First-principles data

As$_{3}$Ga$_{6}$P$_{2}$Sb in Cm, no. 8, +2% uniaxial strain along [001] by DFT (r2SCAN) => longest As–X distance (X = first-shell neighbor) 2.609 Å, average transverse strain -0.423 %
C$_{4}$H$_{16}$B$_{5}$NO$_{11}$ in P1, no. 1 by r²SCAN+D3(BJ) (remark: doubtful: the cell isn't fully relaxed) => m$_{h}$* (harmonic average over directions) 8.123 m0
Tl in Im-3m by DFT (PBEsol) => cell length a 3.848 Å, ρ 11.91 g/cm3, average nearest-neighbour interatomic distance 3.333 Å [experiment: a = 3.879 Å (β, cI2, above 230 °C), density = 11.54 g/cm³ (β)]
Al$_{4}$CdCoO$_{8}$ in F$\bar{4}$3m, no. 216 by DFT (r2SCAN) => highest spin moment of any atom 2.558 μB